Simulation summary

Calculations on cesium tantalate (Pm-3m) with revTPSS yield a V/N of 14.0 A^3/atom. With HSE06, we obtain for NaIn<sub>3</sub>P<sub>2</sub>Te<sub>2</sub> (P-4m2) (-3% isotropic strain within the (001) plane) a V/N of 30.3 A^3/atom. With GFN1-xTB (tight binding), we obtain for Ge7C (Cm) a V/N of 21.2 A^3/atom. Calculations on TiPtS<sub>2</sub>Se<sub>2</sub> (P-3m1) with r²SCAN+D3(BJ) yield a V/N of 20.6 A^3/atom. Calculations on SbGaSO<sub>6</sub> (P312) with r2SCAN yield a V/N of 10.9 A^3/atom. Calculations on ordered Mg<sub>0.8</sub>Zn<sub>0.2</sub>S<sub>0.8</sub>Te<sub>0.2</sub> (Imm2) with r²SCANh yield a V/N of 23.9 A^3/atom. With MACE-MPA-0 (machine-learned potential), we obtain for K<sub>3</sub>Ag<sub>3</sub>Bi<sub>2</sub> (R-3m) a V/N of 33.1 A^3/atom. With SevenNet-0+D3(BJ) (machine-learned potential), we obtain for LiYSSe (R3m) a V/N of 20.8 A^3/atom. Calculations on Sc2ZrN (Immm) with PET-OMAD-S (machine-learned potential) yield a V/N of 17.6 A^3/atom. With HSE06, we obtain for YScCTe (P-6m2) a V/N of 20.1 A^3/atom. Calculations on IrAlF<sub>6</sub> (R-3) with PET-OMat-S (machine-learned potential) yield a V/N of 12.1 A^3/atom. With r2SCAN, we obtain for Ti4RuPd (P4/mmm) a V/N of 15.5 A^3/atom.